Simulation summary

## silicon, Au–C defect pair (Au_Si–Cᵢ), charge 0, spin 3/2, about Cs symmetry, nucleus: Si with 3 Si at 2.34 to 2.35 Å and 1 Au at 2.49 Å, 5.06 Å from the atom with the most spin, mean of 2 alike
HSE results
remark: a state with opposed spins is lower; the ground state is unsure; the isotropic part lacks core polarization
isotropic ²⁹Si hyperfine coupling a: -45.2 MHz
axial ²⁹Si hyperfine coupling b (A∥ = a + 2b): -10.8 MHz